First-principles data

At the r2SCAN ΔSCF on r2SCAN+rVV10 geometries level, a surface Hf atom (bonded to 6 O, and to O of the adsorbate; 1.3 Å below the adsorbate-free surface's top heavy atom; one of 2 alike) beside reacted acetylacetone (enol) (split into C5H7O2 (on Hf) and H (on O)) on clean monoclinic HfO2(-111) slab (θ = 0.76 nm⁻²) (remark: its lab check passed, but had no case like this; other products may be lower; less sure for a transition metal in a compound) shows a Hf 4f7/2 chemical shift referenced to the substrate's own Hf 4f7/2 line of 0.09 eV, a Hf 4f7/2 BE shift from the substrate line (initial-state part only) of 0.03 eV and a final-state (screening) contribution to the Hf 4f7/2 binding energy shift from the substrate line of 0.06 eV. According to HSE06 ΔSCF on r2SCAN+rVV10 geometries, a Hf atom (in C8H21HfN2; bonded to H and 2 N, and to 2 O of the surface) of the adsorbed product of the step O-Hf(NEt2)3* → O-HfH(NEt2)2* + EtN=CHMe (earlier: Hf(NEt2)4 binds at O-H and loses NEt2 as HNEt2) on hydroxylated α-cristobalite SiO2(101) (single silanols, 4.9 OH/nm²) (θ = 0.61 nm⁻²) (remark: not checked against measurements; the product may have lower forms; less sure for a transition metal in a compound) has a core-level Hf 4f7/2 binding-energy shift (relative to Hf bonded to 4 N in gaseous Hf(NEt2)4) of 0.81 eV.